- gas-phase oxygen atom transfer reaction IrH(CO)3 + N2O → IrH(O)(CO)3 + N2: PBE0-D3(BJ) on a saddle from the learned potential OrbMol-v2 (remark: not checked against measurements; DFT didn't confirm this saddle) singlet transition-state energy without ZPE relative to the free reactants 207.9 kJ mol⁻¹
- gas-phase oxidative addition WCp2 + N2H4 → W(NH2)2Cp2: PBE0-D3(BJ) on a saddle from the learned potential OrbMol-v2 (remark: not checked against measurements; DFT didn't confirm this saddle; strong spin-orbit coupling is left out) singlet transition-state energy without ZPE relative to the free reactants 160.8 kJ mol⁻¹, relative electronic energy of the TS, triplet path, referenced to infinitely separated reactants 185.2 kJ mol⁻¹
- insertion reaction IrH(CO)4 + SiF2 → Ir(SiHF2)(CO)4 in the gas phase: r2SCAN-D4 on a saddle from the learned potential OrbMol-v2 (remark: not checked against measurements; DFT didn't confirm this saddle) singlet transition-state energy without ZPE relative to the free reactants 145.9 kJ mol⁻¹
- bimolecular oxidative-addition reaction between RuH2(PF3)3(g) and NH3(g) producing RuH3(NH2)(PF3)3(g): PW6B95-D3(BJ) on a saddle from the learned potential OrbMol-v2 (remark: not checked against measurements; DFT didn't confirm this saddle) relative electronic energy of the TS, triplet path, referenced to infinitely separated reactants 306.2 kJ mol⁻¹
- gas-phase oxidative addition Ru(CH3)Cp(CO) + Cl2 → Ru(CH3)CpCl2(CO): r2SCAN-D4 on a saddle from the learned potential OrbMol-v2 (remark: not checked against measurements; DFT didn't confirm this saddle) singlet transition-state energy without ZPE relative to the free reactants -129.2 kJ mol⁻¹
- gas-phase abstraction Pt(CH3)3Cp + Cl → Pt(CH2)(CH3)2Cp + HCl: PBE0-D3(BJ) on a saddle from the learned potential OrbMol-v2 (remark: not checked against measurements; DFT didn't confirm this saddle) relative electronic energy of the doublet TS (separated reactants = 0) -53.1 kJ mol⁻¹
- exchange reaction Ga(C2H5)(CH3)2(g) + Zn(C2H5)2(g) → Ga(C2H5)2(CH3)(g) + Zn(C2H5)(CH3)(g): ωB97M-V on a saddle from the learned potential OrbMol-v2 (remark: not checked against measurements; DFT didn't confirm this saddle) singlet transition-state energy without ZPE relative to the free reactants -32.3 kJ mol⁻¹
- homogeneous gas-phase protolytic reaction between RhH(CO)4 and HBr producing RhBr(CO)4 and H2: r2SCAN-D4 on a saddle from the learned potential OrbMol-v2 (remark: not checked against measurements; DFT didn't confirm this saddle) singlet transition-state energy without ZPE relative to the free reactants 126.8 kJ mol⁻¹
- exchange reaction PtH(CH3)(CO)2(g) + SiH4(g) → PtH2(CO)2(g) + SiH3CH3(g): PW6B95-D3(BJ) on a saddle from the learned potential OrbMol-v2 (remark: not checked against measurements; DFT didn't confirm this saddle) TS electronic energy relative to the isolated reactants (singlet surface, step 2 of 2) 117.4 kJ mol⁻¹
- the gas-phase protolysis Hf(CH3O)4 + HBr → Hf(CH3O)3Br + CH3OH: ωB97M-V on a saddle from the learned potential OrbMol-v2 (remark: not checked against measurements; DFT didn't confirm this saddle) singlet transition-state energy without ZPE relative to the free reactants -25.1 kJ mol⁻¹
- exchange reaction TiHF3(g) + AlH3(g) → TiH2F2(g) + AlH2F(g): r2SCAN-D4 on a saddle from the learned potential OrbMol-v2 (remark: not checked against measurements; DFT didn't confirm this saddle) TS electronic energy relative to the isolated reactants (singlet surface, step 2 of 2) -103.4 kJ mol⁻¹
- gas-phase ligand exchange (hfac)Ir(CO)2 + HCOOH → Ir(HCOO)(CO)2 + hfacH, Hhfac: hexafluoroacetylacetone (enol), hfac: hexafluoroacetylacetonate: ωB97M-V on a saddle from the learned potential OrbMol-v2 (remark: not checked against measurements; DFT didn't confirm this saddle) singlet transition-state energy without ZPE relative to the free reactants 15.6 kJ mol⁻¹
- exchange reaction MoO2F2(g) + TiCl4(g) → MoO2ClF(g) + TiCl3F(g): PBE0-D3(BJ) on a saddle from the learned potential OrbMol-v2 (remark: not checked against measurements; DFT didn't confirm this saddle) TS electronic energy relative to the isolated reactants (singlet surface, step 1 of 2) -12.1 kJ mol⁻¹
- gas-phase ligand exchange Mo(N(CH3)2)4 + SiH2I2 → Mo(N(CH3)2)3I + SiH2IN(CH3)2: ωB97M-V on a saddle from the learned potential OrbMol-v2 (remark: not checked against measurements; DFT didn't confirm this saddle) TS electronic energy relative to the isolated reactants (singlet surface, step 1 of 2) -10.4 kJ mol⁻¹
- gas-phase oxidative addition TaHCp2 + GeH4 → TaH2(GeH3)Cp2: r2SCAN-D4 on a saddle from the learned potential OrbMol-v2 (remark: not checked against measurements; DFT didn't confirm this saddle; strong spin-orbit coupling is left out) electronic energy of the transition state for step 2 of 2 with respect to the separated reactants, triplet pathway 132.9 kJ mol⁻¹
- gas-phase oxidative addition NbHCp2 + HCl → NbH2Cp2Cl: ωB97M-V on a saddle from the learned potential OrbMol-v2 (remark: not checked against measurements; DFT didn't confirm this saddle) relative electronic energy of the TS, triplet path, referenced to infinitely separated reactants 175.3 kJ mol⁻¹
- exchange reaction RuHF4(g) + BH3(g) → RuH2F3(g) + BH2F(g): r2SCAN-D4 on a saddle from the learned potential OrbMol-v2 (remark: not checked against measurements; DFT didn't confirm this saddle) transition-state electronic energy relative to the separated reactants (doublet path, step 2 of 2) -40.9 kJ/mol
- homogeneous gas-phase protolytic reaction between Si(OCH3)4 and HCl producing SiCl(OCH3)3 and CH3OH: PW6B95-D3(BJ) on a saddle from the learned potential OrbMol-v2 (remark: not checked against measurements; DFT didn't confirm this saddle) singlet transition-state energy without ZPE relative to the free reactants 48.2 kJ mol⁻¹
- the gas-phase ligand exchange Mo(CH2CHCH2)Cp(CO)2 + Al(CH3)3 → Mo(CH3)Cp(CO)2 + Al(CH2CHCH2)(CH3)2: PBE0-D3(BJ) on a saddle from the learned potential OrbMol-v2 (remark: not checked against measurements; DFT didn't confirm this saddle) TS electronic energy relative to the isolated reactants (singlet surface, step 1 of 2) 124.0 kJ mol⁻¹